First-principles data

formula  symmetry  case  functional  remark  carbon–carbon bond distance (shortest in the defect centre) [angstrom]  total spin magnetic moment [Bohr magnetons]
cubic C  Fd-3m  carbon self-interstitial, charge state -2, Cs symmetry  DFT (r2SCAN)  the structure may be metastable in r2SCAN  1.331  0